First-principles data

MgF2(110)/cubic CdSe(110) junction by r²SCAN+rVV10 with HSE06 band edges -> valence-band edge of MgF2 above that of CdSe -5.17 eV, conduction-band edge of MgF2 above that of CdSe 3.07 eV
film of Pd2Si(0001) on ZnO(0001)A by r²SCAN+rVV10 (remark: this method failed a lab check: work of separation) -> separation work 2.20 J/m^2
hexagonal Si3N4(0001)/Si(111) junction by r²SCAN+rVV10 with HSE06 band edges -> valence-band edge of Si3N4 above that of Si -1.97 eV, conduction-band edge of Si3N4 above that of Si 2.71 eV; vs observed: the interface of Si with Si3N4 (amorphous): valence band offset 1.5 eV (Si's edge is the higher, film, approximate value), conduction band offset 2.1 eV (Si3N4's edge is the higher, film, approximate)
(Be,Mo)Ox-inserted amorphous SiO2/HfO2 (inserted cations: 75% Be, 25% Mo) by r2SCAN (remark: a learned potential made the glass) -> thickness increase 1.96 Å, formation energy E_f per cation (crystalline oxide reference) 0.402 eV